Computed values

| compound | space group | case | theory | remark | specific surface energy [J/m^2] | experiment |
|---|---|---|---|---|---|---|
| Hf₄CN(010) slab | Cmmm, #65 | 15.1 Å thin film | PBEsol | - | 2.3 | - |
| Y₂AlSi₂(100) slab | Immm, #71 | 6.1 Å thin film | PBEsol | - | 1.6 | - |
| β-Si₃N₄(0001) slab | - | 7.3 Å thin film | PBEsol+D3(BJ) | doubtful: it includes the strain energy of another functional's geometry | 3.3 | Si3N4 (phase not stated): mean surface energy = 1.8 J/m² (powder, clean, not oxidised) |
| Ni₂AlAs(010) slab | Pmc2₁, #26 | 11.4 Å thin film | MACE-MPA-0 (machine-learned potential) | - | 0.9 | - |
| GaHg | P213 | (001) surface, 11.4 Å film | PBEsol | doubtful: it includes the strain energy of another functional's geometry | 0.2 | - |
| Ag2CuSn | Pmn21 | (100) surface, 9.5 Å film | PBEsol | doubtful: it includes the strain energy of another functional's geometry | 0.8 | - |
| CoNiSi₂(010) slab | Pmn2₁, #31 | 15.5 Å thin film | r²SCAN | - | 2.9 | - |
| rock-salt SrSe | Fm-3m | (110) surface, 11.0 Å film | LDA | doubtful: it includes the strain energy of another functional's geometry | 0.9 | - |
| CaCuP(112̄0) slab | P6₃/mmc, #194 | 6.1 Å thin film | revPBE+D3(BJ) | - | 1.9 | - |
| BTaO₄(110) slab | I4₁/amd, #141 | 13.2 Å thin film | PBE | doubtful: it includes the strain energy of another functional's geometry | 1.4 | - |
| WTiO4 | Cmmm | (010) surface, 3.5 Å film | PBE | - | 1.0 | - |
| GeSc₂Se₂Te₂(100) slab | Imm2, #44 | 5.6 Å thin film | PBE | doubtful: it includes the strain energy of another functional's geometry | 0.1 | - |